r2SCAN+rVV10 gives BaGeSe2 [Pmc21, orthorhombic] a bulk modulus of 39 GPa.
DFT-r2SCAN gives CoNi2Rh [Ama2, orthorhombic] a bulk modulus of 228 GPa.
DFT-r2SCAN gives PbFCl-type FNdS a bulk modulus of 107 GPa.
r2SCAN+rVV10 gives Cl7INb3 [P3m1, trigonal] a bulk modulus of 24 GPa.